Within r2SCAN+rVV10, the etch step (*Ge)3GeBr + MeOH(g) → (*Ge)3Ge(OCH3) + HBr(g) (MeOH replacing Br) on Ge(111) capped by a monolayer of Br, one on each topmost Ge (1.25 nm² cell) (remark: other bonds change too) is found to have a length of the new Ge-O bond in the product of 1.77 Å.

Within PBEsol on HSE06 geometries, C on Si's site (charge 0; 2.3 Å into the 4H-SiC from the interface; nearest its centre are C at 0.0 Å, N at 1.6 Å and C at 1.6 Å) in a stack of N-incorporated SiO2 on 4H-SiC(11-20) (remark: atoms' shifts narrowly missed their lab check; one small model of the interface) is found to have an initial-state N 1s binding-energy shift caused by the defect (one atom 1.6 Å from the defect's centre) of 0.54 eV, an initial-state C 1s binding-energy shift caused by the defect (one atom 1.6 Å from the defect's centre) of 0.76 eV, an initial-state C 1s binding-energy shift caused by the defect (mean over 2 atoms 1.7 Å from the defect's centre) of 0.76 eV, an initial-state Si 2p binding-energy shift caused by the defect (mean over 2 atoms 2.9 Å from the defect's centre) of 0.06 eV, an initial-state Si 2p binding-energy shift caused by the defect (mean over 2 atoms 3.0 Å from the defect's centre, the lower in value of 2 sorts there) of -0.03 eV and an initial-state Si 2p binding-energy shift caused by the defect (mean over 3 atoms 3.0 Å from the defect's centre, the higher in value of 2 sorts there) of 0.04 eV.

Within RPBE on r2SCAN geometries, vacancy-assisted Zn migration in Nb2N (diniobium nitride) (P-31m, no. 162) (on Nb's site, paired with a vacancy of Nb) (remark: not checked against measurements; activation energies built on it missed their lab check) is found to have a migration barrier (within the (001) plane) of 2.93 eV, a upper bound on the migration barrier (in all three dimensions) of 3.27 eV and a top of the highest hop in which the guest moves (above the lowest guest-vacancy pair) of 0.44 eV.

Within binary-encounter-Bethe (BEB) theory on G0W0 levels//ωB97X-D3(BJ), gaseous TaCl4(OSiH3) (name: tetrachloro(siloxo)tantalum) (remark: not checked against measurements) is found to have a peak total electron-impact ionization cross section of 23.5 Å² and an electron energy at the peak of the ionization cross section of 70 eV.

Within r2SCAN+rVV10, a shorted capacitor of tetragonal (P4mm) PbTiO3 (001) between Au(001) electrodes (16 cation planes thick, ending in TiO2 below and PbO above, fcc Au strained to fit the film, abrupt single-domain model, polarized toward the top interface, planes counted from the interface that the polarization points away from) (remark: not checked against measurements; the electrode is strained by up to 5.7%) is found to have an out-of-plane polar cation-anion offset in cation plane 1 of 0.30 Å, an out-of-plane polar cation-anion offset in cation plane 2 of 0.32 Å, an out-of-plane polar cation-anion offset in cation plane 3 of 0.29 Å, an out-of-plane polar cation-anion offset in cation plane 4 of 0.36 Å, an out-of-plane polar cation-anion offset in cation plane 5 of 0.28 Å and an out-of-plane polar cation-anion offset in cation plane 6 of 0.37 Å.

Within BEEF-vdW on rev-vdW-DF2 geometries, an ordered monolayer of the phosphonic acid C6H7O3P (R-PO(OH)2 → RPO3H* + ½ H2, R = phenyl) on (111) face of bare iridium (5.24 molecules per nm², 2 per cell) (remark: this kind of calculation missed its lab check; such changes were mostly too negative) is found to have a change in work function on coating of -3.00 eV.

the formation of Al(CH3)2* and H* from AlH(CH3)2* on the Al/Rh-terminated RhAl(110) slab with Cl preadsorbed at an areal density of 5.9 nm⁻² (1.01 nm² cell) was studied in rev-vdW-DF2 (remark: this method missed its lab check on clean surfaces' barriers; the layer rearranges into a higher form than its reference, and a lower one may exist; the clean surface's value is doubtful), where its energy of the transition state less that on the clean surface, both relative to the gas equals 0.23 eV.

Within r2SCAN ΔSCF on r2SCAN+rVV10 geometries, an O atom (in C2H6GaO; bonded to H and Ga; accepting an H bond from O, donating an H bond to O) of the adsorbed product of the step O-GaEt2* + H2O → O-GaEt(OH)* + C2H6 (earlier: GaEt3 binds at O-H and loses Et as C2H6) on hydroxylated rutile SnO2(110) (OH_t 4.7 nm⁻², OH_br 4.7 nm⁻²) (coverage 0.78 per nm²) (remark: its lab check passed, but had no case like this; the product may have lower forms) is found to have a core-level O 1s binding energy (from the vacuum level of the adsorbate-free surface, calibrated to one measured line) of 536.50 eV, a core-level O 1s binding-energy shift (relative to the substrate's own line) of 0.50 eV, an initial-state part of the O 1s shift (relative to the substrate's own line) of -0.68 eV and a final-state (screening) part of the O 1s shift (relative to the substrate's own line) of 1.18 eV.

Within r2SCAN + transition-state theory with a kT/h prefactor, a Ge dangling bond (backed by three Ge) near the interface of Al2O3 on Ge(001) (0.6 Å into the Ge from interface 2, the lower (001) face of Ge against Al2O3, total charge +1, reaction: Ge-H → bare Ge + H in a nearby bond) (remark: one path at one site in one model; a carrier stays in the bands, so the reacting atoms have another charge; not checked against measurements) is found to have a log10 of the zero-point-corrected forward rate per second (at 125 °C) of -10.5, a log10 of the zero-point-corrected forward rate per second (at 400 °C) of -0.7, a log10 of the zero-point-corrected reverse rate per second (at 125 °C) of 4.6 and a log10 of the zero-point-corrected reverse rate per second (at 400 °C) of 8.3.

Within HSE06 on r2SCAN geometries, an O atom (bonded to 1 In and 2 Ga; 3.28 Å from the defect) at an O vacancy holding one H (charge +1; as H on metal; the missing O was bonded to 1 In and 3 Ga; nearest metals Ga at 1.9 Å, Ga at 1.9 Å, Ga at 2.2 Å, In at 2.3 Å and Ga at 3.4 Å) in amorphous In-Ga mixed oxide with a molar In-to-Ga ratio of 1:2 (remark: such values missed their lab check; a learned potential made the glass) is found to have a quadrupole coupling C_Q of ¹⁷O of 5.45 MHz.

Zr in place of one Ti atom 0.4 Å below the Si/Ti-terminated TiSi(210) surface (axes b < c < a) was studied in r2SCAN+rVV10 on rescaled rev-vdW-DF2 geometries (remark: the same calculation in rev-vdW-DF2 missed its lab check on pure metals), where its substitution energy (Zr taken from solid Zr, Ti returned to solid Ti) equals -0.16 eV and its segregation energy (from the like site 5.1 Å deep, negative if this site is favored) equals -0.13 eV.

Within binary-encounter-Bethe (BEB) theory on G0W0 levels//ωB97X-D3(BJ), gaseous Fe(PF3)3 (name: tris(trifluorophosphine)iron) (remark: not checked against measurements) is found to have a total electron-impact ionization cross section at 70 eV of 20.8 Å², a total electron-impact ionization cross section at 100 eV of 22.2 Å², a total electron-impact ionization cross section at 200 eV of 20.3 Å², a total electron-impact ionization cross section at 500 eV of 13.5 Å² and a total electron-impact ionization cross section at 1000 eV of 8.61 Å².

a free-standing (101) film of 6 cation layers cut from tetragonal (P42/nmc) ZrO2 (indexed on a 3.6 × 3.6 × 5.2 Å cell, with 2 H2O taken up on each face, doped with 1 Sr for Zr and 1 O vacancy per 45 Å² cell, dopants in the outermost cation layer) was studied in r2SCAN+rVV10 (remark: not checked against measurements), where its mean effective coordination number of Sr equals 6.8, its mean bond length of Sr equals 2.488 Å, its mean Bader charge of Sr equals 1.64 e, its shortest distance from Sr to O vacancy equals 1.88 Å and its mean change in the bond vectors far from the dopants equals 0.01 Å.

Ti-site Pd (Pd_Ti) in rutile titania (net spin 0 μB at charge 0 and 1 μB at charge -1) was studied in HISS + one-dimensional multiphonon theory with HSE06 coupling (remark: depends on the cell's size; the host also self-traps holes; other routes probably dominate; such values missed their lab check badly, and real capture can be far faster), where its direct multiphonon capture cross-section at 300 K (hole capture at charge -1) equals 3.1e-21 cm².

Si-site P neighboring Si-site P (P_Si–P_Si) in zircon-type hafnium orthosilicate (charge -1, spin 1/2, about C1 symmetry, nucleus: O with 1 P at 1.72 Å and 2 Hf at 2.11 to 2.12 Å, 1.72 Å from the atom with the most spin, the higher in isotropic coupling's size of 2 such) was studied in r2SCAN on HSE06 geometries (remark: this charge is never the stable one), where its quadrupole coupling eQVzz/h of ¹⁷O equals -3.78 MHz and its net spin on the atom (in its Voronoi cell) equals 0.111 electrons.

Within r2SCAN+rVV10, the band of the C-C stretch of CH3 bonded to C (mixed with the skeletal bend at SiH2 bonded to N and O; bend of OH bonded to Ga and In; the 4th highest in wavenumber of 4 such; one mode per cell) at the reacting site before the step O-SiH2(NHtBu)* + H2O → O-SiH2(OH)* + tBuNH2 (earlier: SiH2(NHtBu)2 binds at O-H and loses NHtBu as tBuNH2) on a-InGaZnO4 (6.9 OH/nm²) (1.2 nm² cell) (remark: one small patch, and a learned potential made the glass) is found to have a mean length of the stretching bonds of 1.529 Å, a Cartesian force constant between the bond's two atoms (along the bond) of 16.7 eV/Å² and a share of the named motion in the band of 25 %.

Within r2SCAN on HSE06 geometries, a native O interstitial neighboring La-site Hf (O_i–Hf_La) in A-type lanthana (charge +2, spin 1/2, about C1 symmetry, nucleus: O with 1 O at 2.43 Å and 5 La at 2.65 to 2.77 Å, with the most spin) (remark: in a test radical the isotropic part was over 25% off the all-electron value) is found to have an isotropic ¹⁷O hyperfine coupling a of -94.7 MHz and an axial ¹⁷O hyperfine coupling b (A∥ = a + 2b) of -99.1 MHz.

Within rev-vdW-DF2, SiHCl3(ads) → SiHCl2(ads) + Cl(ads) on clean Si-terminated ZrSi2(021), axes c < a < b (remark: this method missed its lab check; the saddle is mainly another motion than the bond's breaking) is found to have an activation barrier from the adsorbed reactant of 0.30 eV and an energy of the transition state relative to the gas-phase reactant of -0.09 eV.

An O atom (bonded to 3 In and 1 Ga; 2.79 Å from the defect) at interstitial H (charge -1; as a hydroxyl; nearest metals Ga at 2.4 Å, In at 2.5 Å, In at 2.6 Å, Ga at 3.1 Å and In at 3.2 Å) in amorphous In-Ga mixed oxide with a molar In-to-Ga ratio of 1:1 was studied in r²SCAN (remark: not checked against measurements; a learned potential made the glass; metals trap two of the electrons, and in HSE06 such forms are almost never as stable as charge +1; includes a lasting rearrangement of the glass; without the cell's charged background, about 0.2 eV higher per unit of positive charge; with the core hole its sign may differ), where its initial-state O 1s binding-energy shift (relative to its element's mean in the defect-free film) equals 0.38 eV and its initial-state O 1s binding-energy shift (relative to the same atom without the defect) equals -0.25 eV.

A native O interstitial neighboring In-site Si (O_i–Si_In) in bixbyite indium(III) oxide (charge +1, C1 symmetry, local vibrational mode: the 5th highest of 5 found about its light atoms) was studied in r²SCAN (remark: may lie within the host's longitudinal optical band), where its share of the mode's kinetic energy (on the defect's Si) equals 0.04.

the dissociation of adsorbed (CH3)2NNH2 into adsorbed CH3N(CH2)NH2 and H on F-precovered Ru(0001) (11.8 F atoms per nm²) (1.02 nm² cell) was studied in RPBE//rev-vdW-DF2 (remark: the barrier may be too high, as the path starts above the reactants' lowest state), where its activation barrier from the adsorbed reactant equals 1.72 eV and its energy of the transition state less that on the clean surface, both relative to the gas equals 0.49 eV.

Within r2SCAN ΔSCF on r2SCAN+rVV10 geometries, a C atom (bonded to 2 H, O and C; C-O 1.41 Å, C-C 1.51 Å; one of 2 alike) of intact adsorbed Si(OEt)4 on bare β-Si3N4(0001) (coverage 0.67 per nm²) (remark: not checked against measurements; the surface is metastable, as it has a lower form; partly dissociated, with a bond stretched by over 18%) is found to have a core-level C 1s binding-energy shift (relative to C bonded to 2 H, O and C in gaseous Si(OEt)4) of 0.50 eV, an initial-state part of the C 1s shift (relative to C bonded to 2 H, O and C in gaseous Si(OEt)4) of 1.69 eV and a final-state (screening) part of the C 1s shift (relative to C bonded to 2 H, O and C in gaseous Si(OEt)4) of -1.19 eV.

Mo_i in amorphous Sc2O3 (charge 0, mean over cells' lowest sites) was studied in r²SCAN (remark: a learned potential made the glass), where its Bader charge of Mo equals 0.66 e and its net spin moment equals 2 μB.

A vacancy on the O sublattice neighboring Y-site Si (V_O–Si_Y) in bixbyite yttria (charge +2, spin 1/2, on the Y site with 6 O at a mean 2.28 Å, about C1 symmetry, nucleus: O with 4 Y at 2.19 to 2.34 Å, 2.19 Å from the atom with the most spin) was studied in DD-PBE0 on HSE06 geometries (remark: the sign means little, as η is near 1), where its quadrupole coupling eQVzz/h of ¹⁷O equals -0.78 MHz.